Compound; Space group; Case; measured; Method; Result
Co4NiPtCu2; P2/m, No. 10; (1,1) superlattice; -; DFT-PBEsol; "density ρ 11.26 g/cm³; average nearest-neighbour interatomic distance 2.475 angstrom; a-axis length 4.309 angstrom; cell parameter along the b axis 2.555 angstrom; unit cell dimension c 8.412 angstrom; ∠(a, c) of the conventional cell 100.8 degrees"
Ga2AlInP4; P2221, No. 17; (2,2) superlattice; -; DFT-PBE; "density ρ 3.797 g/cm³; average nearest-neighbour interatomic distance 2.409 angstrom; a-axis length 5.629 angstrom; cell parameter along the b axis 11.22 angstrom; unit cell dimension c 5.612 angstrom; mean Al–neighbor distance (4 nearest neighbors) 2.388 angstrom"
TaNbGa6; Cmme, No. 67; (2,2) superlattice; -; DFT-PBE; "density ρ 8.946 g/cm³; average nearest-neighbour interatomic distance 2.704 angstrom; a-axis length 5.412 angstrom; cell parameter along the b axis 8.774 angstrom; unit cell dimension c 10.82 angstrom; mean Nb–neighbor distance (12 nearest neighbors) 2.842 angstrom"
PtPdTe2Se2; P2, No. 3; (2,2) superlattice; -; PBE+D3(BJ); "density ρ 9.015 g/cm³; average nearest-neighbour interatomic distance 2.589 angstrom; a-axis length 4.964 angstrom; cell parameter along the b axis 7.804 angstrom; unit cell dimension c 6.797 angstrom; ∠(a, c) of the conventional cell 91.01 degrees"
PdPtGe2; Pmc21, No. 26; (1,1) superlattice; -; DFT-PBE; "density ρ 11.10 g/cm³; average nearest-neighbour interatomic distance 2.511 angstrom; a-axis length 3.684 angstrom; cell parameter along the b axis 6.245 angstrom; unit cell dimension c 5.812 angstrom; mean Pd–neighbor distance (10 nearest neighbors) 2.766 angstrom"
Ni6FePt; R-3m; 2 + 2 superlattice; -; DFT-PBE; "density ρ 10.72 g/cm³; average nearest-neighbour interatomic distance 2.498 angstrom; a-axis length 5.101 angstrom; unit cell dimension c 24.88 angstrom; mean Fe–neighbor distance (12 nearest neighbors) 2.521 angstrom; mean Pt–neighbor distance (12 nearest neighbors) 2.573 angstrom"
HfTiNb2C2N2; P3m1, No. 156; (1,1) superlattice; -; DFT-r2SCAN; "density ρ 8.811 g/cm³; average nearest-neighbour interatomic distance 2.203 angstrom; a-axis length 3.073 angstrom; unit cell dimension c 10.70 angstrom; mean Ti–neighbor distance (6 nearest neighbors) 2.192 angstrom; mean Hf–neighbor distance (6 nearest neighbors) 2.255 angstrom"
TaNbCN; P-6m2, No. 187; (4,4) superlattice; -; DFT-PBEsol; "density ρ 11.35 g/cm³; average nearest-neighbour interatomic distance 2.219 angstrom; a-axis length 2.978 angstrom; unit cell dimension c 22.86 angstrom; mean N–neighbor distance (6 nearest neighbors) 2.235 angstrom; mean C–neighbor distance (6 nearest neighbors) 2.236 angstrom"
hcp Pt; P63/mmc, No. 194; -; Pt (Fm-3m): density 21.45 g/cm³ (pure); DFT-PBEsol; "density ρ 21.50 g/cm³; average nearest-neighbour interatomic distance 2.724 angstrom; a-axis length 2.724 angstrom; unit cell dimension c 4.691 angstrom; mean Pt–neighbor distance (12 nearest neighbors) 2.774 angstrom"
Mg2CdAsP; Pmm2, No. 25; (1,1) superlattice; -; DFT-PBEsol; "density ρ 4.361 g/cm³; average nearest-neighbour interatomic distance 2.637 angstrom; a-axis length 3.799 angstrom; cell parameter along the b axis 3.874 angstrom; unit cell dimension c 6.905 angstrom; mean As–neighbor distance (7 nearest neighbors) 2.747 angstrom"
Co2Zn2O2TeSe; P3m1; 2 + 2 superlattice; -; DFT-PBEsol; "density ρ 6.156 g/cm³; average nearest-neighbour interatomic distance 2.083 angstrom; a-axis length 3.498 angstrom; unit cell dimension c 24.81 angstrom; mean Te–neighbor distance (4 nearest neighbors) 2.596 angstrom; mean Se–neighbor distance (4 nearest neighbors) 2.369 angstrom"
Co2NiPtCu4; P4mm, No. 99; (1,1) superlattice; -; DFT-PBE; "density ρ 10.69 g/cm³; average nearest-neighbour interatomic distance 2.526 angstrom; a-axis length 2.628 angstrom; unit cell dimension c 14.07 angstrom; mean Ni–neighbor distance (12 nearest neighbors) 2.531 angstrom; mean Pt–neighbor distance (12 nearest neighbors) 2.647 angstrom"